Simulation summary

[r²SCAN] (110)-oriented NiAgCu₂ surface [P4mm, no. 99], film 5.7 angstroms in thickness: surface energy = 1.59 J/m2
[GGA-PBEsol] Si3Ge3N8 [Pm]: lattice constant a = 7.815 Å, lattice constant b = 2.995 Å, lattice constant c = 7.845 Å